[r2SCAN+rVV10] a-SiO2 surface, OH coverage 4.1 nm⁻², etch step (*O)3SiF + HF(g) + H2O(g) → (*O)2SiF2 + *OH + H2O(g) (HF breaking the Si-O back bond, with H2O as the proton's relay), initial bond lengths at one Si site: Si–F 1.59 Å, Si–O 1.60, 1.62, 1.63 Å, cell area 1.45 nm² (remark: not checked against measurements; a better way to the gas may need less; one patch of a glass that a learned potential made; one site of one small amorphous model; the reference surface relaxed to a lower form; the surface is metastable, as it has a lower form): energy to desorb the gaseous product = 0.63 eV